Simulation summary

4H-SiC (P63mc), interstitial Ni, 4H polytype, charge 0, atom: C with 4 Si at 1.82 to 1.97 Å and 1 Ni at 1.98 Å, 2.0 Å from the defect
functional: HSE06 ΔSCF on r2SCAN geometries
remark: such values missed their lab check
C 1s XPS chemical shift vs. the equivalent site in the defect-free crystal: 0.23 eV
C 1s BE shift referenced to the mean over C sites in the pristine host: 0.25 eV

zinc telluride, H interstitial defect (H_i), charge +1, C3v symmetry
functional: r2SCAN
d(H–Te) at the defect (64-atom host supercell, 1 k-point): 1.681 Å
total magnetic moment (spin contribution): 0 Bohr magnetons